Calculated properties

* LaInSi2 (space group P-3m1): PET-MAD-S 1.6 (machine-learned potential) stiffness matrix element C44 28.77 GPa, Poisson's ratio (Hill) 0.298, longitudinal wave velocity of the polycrystalline aggregate 4.386 km s⁻¹, vt (polycrystal) 2.353 km s⁻¹, θD from elastic constants 271.3 K
* PtPd5 (space group P-6m2): EAM (force field) stiffness matrix element C44 38.15 GPa, Poisson's ratio (Hill) 0.380, longitudinal wave velocity of the polycrystalline aggregate 4.552 km s⁻¹, vt (polycrystal) 2.005 km s⁻¹, θD from elastic constants 274.4 K
* xenotime YPO4 (space group I41/amd): PBEsol stiffness matrix element C44 74.13 GPa, Poisson's ratio (Hill) 0.310, longitudinal wave velocity of the polycrystalline aggregate 7.351 km s⁻¹, vt (polycrystal) 3.860 km s⁻¹, θD from elastic constants 563.6 K
* Pd5Zn (space group P-62m): PET-MAD-S 1.6 (machine-learned potential) stiffness matrix element C44 31.24 GPa, Poisson's ratio (Hill) 0.397, longitudinal wave velocity of the polycrystalline aggregate 4.343 km s⁻¹, vt (polycrystal) 1.795 km s⁻¹, θD from elastic constants 247.1 K
* MgMo2Pt3 (space group P4/mmm): PBEsol stiffness matrix element C44 128.8 GPa, direction-averaged ωp 5.393 eV, Drude ħω_p (ab-plane component) 5.591 eV, Drude ħω_p (c-axis component) 4.973 eV, direction-averaged ρλ 10.07 10⁻¹⁶ Ω m², bulk resistivity × MFP, basal plane 9.917 10⁻¹⁶ Ω m²
* IrNiCuAl (space group No. 216): N12 stiffness matrix element C44 119.8 GPa, Poisson's ratio (Hill) 0.370
* Sn7S3Se4 (space group No. 160): PET-OMAD-S (machine-learned potential) stiffness matrix element C44 44.33 GPa, Poisson's ratio (Hill) 0.316, longitudinal wave velocity of the polycrystalline aggregate 3.809 km s⁻¹, vt (polycrystal) 1.977 km s⁻¹, θD from elastic constants 225.0 K
* Ta4SnC2As (space group No. 187): MACE-MPA-0 (machine-learned potential) stiffness matrix element C44 105.5 GPa, Poisson's ratio (Hill) 0.296, longitudinal wave velocity of the polycrystalline aggregate 5.179 km s⁻¹, vt (polycrystal) 2.790 km s⁻¹, θD from elastic constants 376.0 K
* TiWCAs (space group No. 187): PET-OMat-S (machine-learned potential) stiffness matrix element C44 140.4 GPa, Poisson's ratio (Hill) 0.271, longitudinal wave velocity of the polycrystalline aggregate 5.917 km s⁻¹, vt (polycrystal) 3.318 km s⁻¹, θD from elastic constants 463.6 K
* Sc2HfAg (space group No. 123): PET-OMat-S (machine-learned potential) stiffness matrix element C44 50.24 GPa, Poisson's ratio (Hill) 0.297, longitudinal wave velocity of the polycrystalline aggregate 4.038 km s⁻¹, vt (polycrystal) 2.169 km s⁻¹, θD from elastic constants 258.4 K
* Ti4C2GeAl (space group No. 187): SevenNet-l3i5 (machine-learned potential) stiffness matrix element C44 62.96 GPa, Poisson's ratio (Hill) 0.281, longitudinal wave velocity of the polycrystalline aggregate 6.956 km s⁻¹, vt (polycrystal) 3.837 km s⁻¹, θD from elastic constants 531.9 K
* RhPdCuAl (space group No. 216): HSE06 stiffness matrix element C44 102.6 GPa, Poisson's ratio (Hill) 0.307, longitudinal wave velocity of the polycrystalline aggregate 5.641 km s⁻¹, vt (polycrystal) 2.978 km s⁻¹, θD from elastic constants 419.1 K
* HfTiSi (space group No. 189): PET-OMat-S (machine-learned potential) stiffness matrix element C44 96.87 GPa, Poisson's ratio (Hill) 0.272, longitudinal wave velocity of the polycrystalline aggregate 5.387 km s⁻¹, vt (polycrystal) 3.017 km s⁻¹, θD from elastic constants 386.7 K
* Ni6GaAs (space group No. 123): PET-OMat-S (machine-learned potential) stiffness matrix element C44 96.85 GPa, Poisson's ratio (Hill) 0.306, longitudinal wave velocity of the polycrystalline aggregate 5.654 km s⁻¹, vt (polycrystal) 2.988 km s⁻¹, θD from elastic constants 441.6 K
* NiAl4Ge (space group No. 123): PET-OMat-S (machine-learned potential) stiffness matrix element C44 31.05 GPa, Poisson's ratio (Hill) 0.316, longitudinal wave velocity of the polycrystalline aggregate 5.806 km s⁻¹, vt (polycrystal) 3.009 km s⁻¹, θD from elastic constants 389.8 K
* CsOsF6 (space group R-3): PBEsol stiffness matrix element C44 3.38 GPa, highest spin moment of any atom 1.588 Bohr magnetons, Poisson's ratio (Hill) 0.253, longitudinal wave velocity of the polycrystalline aggregate 1.877 km s⁻¹, vt (polycrystal) 1.080 km s⁻¹, θD from elastic constants 135.3 K